Simulation summary

single Zn atom on free-standing graphene with a 3-atom vacancy cluster (trivacancy), at the relaxed adatom position by r2SCAN+rVV10 → Bader charge on the Zn atom 0.94 e, local magnetic moment on the Zn atom from Hirshfeld partitioning 0.23 μ_B, total magnetic moment 2 μ_B, shortest Zn–C interatomic distance 1.88 Å
Gd/Nb co-substituted Pca2₁ ZrO2 (Gd on 12.5% of cation sites, Nb on 12.5% of cation sites), zero stress, single Zr24Gd4Nb4O64 SQS, homogeneous polarization switching via the tetragonal phase by DFT (LDA) (remark: the same calculation in r2SCAN+rVV10 missed its lab check; real films switch at far lower fields) → intrinsic Ec from the steepest slope of the path (forward) 8.0 MV/cm, homogeneous-switching coercive field from the path's steepest slope, backward 7.7 MV/cm
gas-phase reaction ZnH(NEtMe) → ZnH(NHMe) + C2H4 by CCSD(T)//PBE0-D3(BJ) (remark: not checked against measurements) → reaction enthalpy at 298 K 83.4 kJ mol⁻¹
monoclinic HfO2 (P21/c), interstitial O, charge -1, spin 1/2, about C1 symmetry, nucleus: Hf with 8 O at 2.06 to 2.31 Å, 2.1 Å from the atom with the most spin by r2SCAN on HSE06 geometries (remark: this charge is never the stable one) → N↑ − N↓ in the atom's Voronoi cell -0.014 electrons
Cu2O(100) with 5.6 bridging OH per nm² (a model of copper's native oxide), reaction Ru(EtCp)2 → C14H17Ru* + H* (by C-H scission, and then H2O leaves to the gas; Ru(EtCp)2 = bis(ethylcyclopentadienyl)ruthenium) at a full inhibitor layer of aniline (bound by aniline + OH* → C6H6N* + H2O; 4.2 per nm²), less one molecule per cell,, 1.43 nm² cell, gas at 10 Pa by transition-state theory on optB88-vdW//r2SCAN+rVV10 (remark: not checked against measurements; an unconfirmed saddle; with estimated vibrations) → Ea(from adsorbed state, 250 °C) in the Arrhenius rate law 1.38 eV, log10 of the first-order rate constant for reaction of the adsorbed species, in s⁻¹, at 250 °C -0.9, log10 kr (reverse reaction, kr in s⁻¹) at 250 °C 10.4, base-10 logarithm of the reactive sticking coefficient, 250 °C -13.2
Ti3Al (P63/mmc), randomly placed Ti atoms on Al sites, 6.2 per 100 lattice sites, or 25% of the Al sites by DFT-PBEsol → minimum interatomic distance r_min for Al-Al pairs 3.99 Å, shortest Al–Ti distance 2.80 Å, minimum interatomic distance r_min for Ti-Ti pairs 2.78 Å
gas-phase BH3(NH3) fragmenting into BH2(NH3) and atomic hydrogen by r2SCAN-D4//ωB97X-D3(BJ) (remark: not checked against measurements) → ΔE_diss(0 K) 4.11 eV
a-InGaZnO4 (low density, 5.24 g/cc), Zn atom (bonded to 4 O; 2.14 Å from the defect) at an O vacancy holding one H (charge +1; as H on metal; the missing O was bonded to 1 Ga and 2 Zn; nearest metals Ga at 1.6 Å, Zn at 2.0 Å, Zn at 2.1 Å, Zn at 3.4 Å and Ga at 3.6 Å) by DFT-r2SCAN (remark: not checked against measurements; a learned potential made the glass; without the cell's charged background, about 0.2 eV higher per unit of positive charge; with the core hole its sign may differ) → Zn 1s binding energy shift without final-state effects, relative to the Zn average in the defect-free film 0.05 eV, initial-state Zn 1s core-level binding energy shift relative to the same atom in the defect-free structure 0.13 eV
gaseous CoCl(OH), name: chloro(hydroxo)cobalt by binary-encounter-Bethe (BEB) theory on Hartree-Fock orbitals with an ωB97M-V threshold (remark: not checked against measurements; Hartree-Fock's electronic state may differ from DFT's) → total EI cross section (100 eV) 7.93 Å², total EI cross section (200 eV) 6.72 Å², total EI cross section (500 eV) 4.24 Å², total EI cross section (1000 eV) 2.67 Å²
β-Si3N4(0001) with mixed OH/NH termination (6.0 and 6.0 groups per nm², respectively), (ethylcyclopentadienyl)(pyrrolyl)ruthenium adsorbed, 10 Pa gas pressure, 1.50 nm² cell by transition-state theory on r2SCAN+rVV10 (remark: not checked against measurements; the slab has a lower form) → base-10 logarithm of the equilibrium fractional coverage of the intact adsorbate at 250 °C, without reactions -4.8
gas-phase reaction GaMe2(NHMe) → GaHMe2 + HN=CH2 by transition-state theory on ωB97M(2)//PBE0-D3(BJ) (remark: not checked against measurements) → log10 k∞ (s⁻¹) at 200 °C -6.0, log10 k∞ (s⁻¹) at 300 °C -2.7, log10 k∞ (s⁻¹) at 400 °C -0.4
diamond cubic silicon, iron substitutional, ground-state configuration in each charge state by DFT-r2SCAN → one third of the trace of the isotropic elastic dipole tensor, Tr(P)/3, in the -1 charge state with the Fermi energy at the valence-band edge (positive if the defect expands the lattice) 1.0 eV
(2×1)-reconstructed Ge(100) surface with each dimer capped by one SH and one H and all SH on the same side of the row, band of the Ge-S stretch of SH bonded to Ge (mixed with the motion of the slab's own bonds; 4 modes per cell), cell covering 1.3 square nanometres by r2SCAN+rVV10 → mean bond length ⟨r⟩ of the stretching bonds 2.247 Å, k∥ (Cartesian, interatomic, along the bond) 10.2 eV/Å²
NiAl(110) with 1.1 F per nm² on its terrace, etch step *Ni + *F → NiF(g) (the Ni is an adatom, and takes F from the terrace), 0.92 nm² cell by RPBE//r2SCAN+rVV10 (remark: not checked against measurements; another form of the site takes a further ligand with no barrier; the open-shell product is less sure) → overall barrier height with desorption, max(Ej − Ei) for state j after state i 3.26 eV
α-quartz SiO2(0001) with 9.7 geminal silanols per nm², etch step (*O)SiF3 + HCl(g) + H2O(g) → *OH + H2O(g) + SiClF3(g) (HCl breaking the last Si-O back bond, with H2O as the proton's relay; once the site has reacted with 1 HF), 1.44 nm² cell by HSE06-D3(BJ)//r2SCAN+rVV10 with a ωB97M-V cluster correction (remark: r2SCAN+rVV10 missed its lab check on barriers; a better way to the gas may need less; a proton is already shared or passed in the adsorbed state) → overall barrier height (greatest energy of any state above any preceding one, desorption steps included) 1.62 eV
4H-silicon carbide, tungsten-for-silicon substitution, ground-state configuration in each charge state by DFT-r2SCAN (remark: not checked against measurements) → trap level Et − Ev (2+/+) 0.74 eV, pressure coefficient of the (+2/+1) transition level relative to the valence band maximum 5 meV/GPa, d(EC − ET)/dp, +2/+1 level -3 meV/GPa